Computed values

harmonic transition-state theory on RPBE//rev-vdW-DF2 run on the reaction Ir(cod)(Cp)* → Ir(Cp)* + cod* on Ir(211) precovered with 7.7 NH per nm², 1.82 nm² cell, cod: 1,5-cyclooctadiene (remark: DFT didn't follow the whole path; may be too fast, as any rise to the separated fragments isn't counted) finished: log10 of the reactive sticking probability at 300 °C, assuming no blocking by the layer = -28.8
harmonic transition-state theory on optB88-vdW//rev-vdW-DF2 run on reaction Rh(Me-amd)(CO)2* → Rh(CO)2* + Me-amd* on Rh(111) precovered with 5.1 C2H5 per nm², 1.57 nm² cell, Me-amd: N,N'-dimethylacetamidinate (remark: the same calculation in rev-vdW-DF2 missed its lab check on clean surfaces' barriers; any barrier to entering the layer is left out; no saddle, and the path may rise further; may be too fast, as any rise to the separated fragments isn't counted) finished: log10 of the reactive sticking probability at 300 °C, assuming no blocking by the layer = -8.7
harmonic transition-state theory on rev-vdW-DF2 run on acac loss from adsorbed Ru(acac)2(CO)₂, giving Ru(acac)(CO)₂* and acac*, over Ru(0001) at a precoverage of 4.4 C₂H₅ per nm², 1.59 nm² cell, acac: acetylacetonate (remark: this method missed its lab check on clean surfaces' barriers; the layer rearranges into a higher form than its reference, and a lower one may exist; the search may have missed a lower arrangement of the layer; a lower path may have been missed; any barrier to entering the layer is left out; may be too fast, as any rise to the separated fragments isn't counted) finished: log10 of the reactive sticking probability at 300 °C, assuming no blocking by the layer = -8.9
harmonic transition-state theory on optB88-vdW//rev-vdW-DF2 run on reaction MoCp(CO)2(NO)* → MoCp(CO)(NO)* + CO* on Mo(110) precovered with 6.8 O per nm², 1.75 nm² cell (remark: the same calculation in rev-vdW-DF2 missed its lab check on clean surfaces' barriers; the barrier may be too high, as the path starts above the reactants' lowest state; may be too fast, as any rise to the separated fragments isn't counted) finished: log10 of the reactive sticking probability at 300 °C, assuming no blocking by the layer = 0.0